DFT results

[r2SCAN+U] Cu2LaO8Ra2Ta (P4/mmm): nearest neighbours (Ta–O) = 1.96 Å, nearest neighbours (Cu–O) = 2.01 Å, nearest neighbours (La–O) = 2.53 Å, nearest neighbours (Ra–O) = 2.86 Å
[r2SCAN meta-GGA] Zr13Fe2 (P-1): nearest neighbours (Zr–Fe) = 2.63 Å, nearest neighbours (Zr–Zr) = 2.92 Å
[r2SCAN meta-GGA] Y5Fe2Au (I4/mcm): nearest neighbours (Fe–Fe) = 2.25 Å, nearest neighbours (Y–Fe) = 2.99 Å, nearest neighbours (Y–Au) = 3.13 Å
[r2SCAN+rVV10] C9H7NO4Zn (C2/c): nearest neighbours (H–C) = 1.08 Å, nearest neighbours (C–O) = 1.25 Å, nearest neighbours (N–C) = 1.35 Å, nearest neighbours (C–C) = 1.39 Å, nearest neighbours (Zn–O) = 1.97 Å
[r2SCAN meta-GGA] manganese tetraboride (Immm): nearest neighbours (B–B) = 1.70 Å, nearest neighbours (Mn–B) = 2.05 Å
[r2SCAN+rVV10] PdSeTl (C2/m): nearest neighbours (Pd–Se) = 2.46 Å, nearest neighbours (Tl–Pd) = 2.89 Å
[r2SCAN meta-GGA] CaEuPd4Tl2 (P-6m2): nearest neighbours (Pd–Tl) = 2.80 Å, nearest neighbours (Ca–Pd) = 2.98 Å, nearest neighbours (Eu–Pd) = 3.05 Å
[r2SCAN+rVV10] Sr3ScBi3 (C2/m): nearest neighbours (Sc–Bi) = 2.82 Å, nearest neighbours (Sr–Bi) = 3.15 Å
[r2SCAN meta-GGA] Pd5Sc6Sn (Cmmm): nearest neighbours (Sc–Pd) = 2.81 Å, nearest neighbours (Sc–Sn) = 2.95 Å
[r2SCAN meta-GGA] NiSn2Sr (Pnma): nearest neighbours (Ni–Sn) = 2.50 Å, nearest neighbours (Sr–Sn) = 3.43 Å
[r2SCAN meta-GGA] SrMn4Sb12 (Im-3): nearest neighbours (Mn–Sb) = 2.74 Å, nearest neighbours (Sr–Sb) = 3.61 Å
[r2SCAN meta-GGA] CrPaSe4 (C2/c): nearest neighbours (Cr–Se) = 2.52 Å, nearest neighbours (Pa–Se) = 2.75 Å